First-principles data

* polar orthorhombic (Pca21) ZrO2 with S on 6.25% of the anion sites, stress-free, Zr32O60S4 cell: HSE06 on r2SCAN+rVV10 geometries (remark: not checked against measurements) computed band gap (counting any defect levels) 3.53 eV
* (Ge, Ce) co-doped monoclinic Hf0.5Zr0.5O2 (P21/c) with 3.12% Ge and 3.12% Ce on the cation sites, stress-free, one quasi-random Hf15Zr15GeCeO64 cell: HSE06 on r2SCAN+rVV10 geometries (remark: not checked against measurements) computed band gap (counting any defect levels) 4.10 eV
* rs-AlN with 8.33 cation% Zn and 8.33 cation% Sn, stress-free, one quasi-random Al40Zn4Sn4N48 cell: r2SCAN (remark: the same calculation in HSE06 missed its lab check) computed band gap (counting any defect levels) 3.68 eV
* HfO2 (polar orthorhombic, Pca2_1) co-doped with Al on 3.12% and Y on 3.12% of cation sites, with charge-compensating vacancies on 1.56% of the O sublattice, stress-free, one quasi-random Hf30AlYO63 cell: HSE06 (remark: not checked against measurements) computed band gap (counting any defect levels) 5.48 eV
* wurtzite ZnS with Mg on 8.33% of the cation sites, stress-free, one quasi-random Zn44Mg4S48 cell: HSE06 on r2SCAN+rVV10 geometries (remark: this method missed its lab check) computed band gap (counting any defect levels) 3.57 eV
* antipolar orthorhombic (Pbca) ZrO2 with Ga on 6.25% of the cation sites and compensating vacancies on 1.56% of the O sites, clamped to the polar phase's (111) plane at 0% biaxial strain, in its own lowest orientation, one quasi-random Zr30Ga2O63 cell: HSE06 on r2SCAN+rVV10 geometries (remark: not checked against measurements) computed band gap (counting any defect levels) 5.22 eV
* tetragonal P42/nmc HfO2 with Ce substituting 12.5% of the cations, clamped to the polar phase's (001) plane at +2% biaxial strain, in its own lowest orientation, one quasi-random Hf28Ce4O64 cell: LDA (remark: not checked against measurements; the tetragonal cell is distorted, and is tetragonal only on average) computed band gap (counting any defect levels) 2.15 eV
* rs-GaN with 8.33 cation% Zn and 8.33 cation% Sn, stress-free, one quasi-random Ga40Zn4Sn4N48 cell: PBEsol (remark: the same calculation in HSE06 missed its lab check) computed band gap (counting any defect levels) 0.51 eV
* In-substituted Zn0.67Mg0.33O in the zinc blende structure, 4.17% of cation sites, charge-balanced by empty cation sites (2.08% of cation sites), stress-free, one quasi-random Zn29Mg16In2O48 cell: PBEsol (remark: the same calculation in HSE06 missed its lab check) computed band gap (counting any defect levels) 0.97 eV
* Ba-doped monoclinic HfO2 (P21/c) with Ba on 6.25% of cation sites and charge-compensating vacancies on 3.12% of O sites, clamped to the polar phase's (111) plane at -2% biaxial strain, in its own lowest orientation, one quasi-random Hf30Ba2O62 cell: r2SCAN+rVV10 (remark: not checked against measurements; the monoclinic phase is strongly distorted) computed band gap (counting any defect levels) 4.41 eV
* aluminum-substituted ZrO2 in the ferroelectric o-phase (Pca21) with a cation doping level of 6.25%, a compensating vacancy concentration of 1.56% of O sites and sequential dopant filling of adjacent (001) cation layers, stress-free, Zr30Al2O63 cell: HSE06 on r2SCAN+rVV10 geometries (remark: not checked against measurements) computed band gap (counting any defect levels) 5.48 eV
* La/Sc co-substituted Sr5Ti4O13 (Ruddlesden-Popper phase, 2 La replacing Sr and 2 Sc replacing Ti in 2 f.u.), lowest arrangement found, stress-free, space group P-1: HSE06 on r2SCAN+rVV10 geometries (remark: not checked against measurements) computed band gap 3.57 eV